{"compound": "a-InGaZnO4 model prepared by cooling at 270 K/ps", "system": "O atom (bonded to 1 In and 2 Ga; 3.04 Å from the defect) at interstitial H (charge -1; as a hydroxyl; nearest metals Zn at 2.5 Å, Ga at 2.8 Å, In at 2.9 Å, Zn at 3.0 Å and Ga at 3.1 Å)", "method": "r2SCAN", "remark": "such values missed their lab check; a learned potential made the glass; metals trap two of the electrons, and in HSE06 such forms are almost never as stable as charge +1; includes a lasting rearrangement of the glass", "quadrupole coupling C_Q of ¹⁷O [MHz]": 5.24, "field-gradient asymmetry η": 0.38}
{"compound": "surface reaction IrH(PF3)2_ads → IrH(PF3)_ads + PF3_ads over Ir(111)", "method": "optB88-vdW//rev-vdW-DF2", "remark": "this method puts whole depositions too far uphill", "reaction energy (each species adsorbed separately) [eV]": -0.07}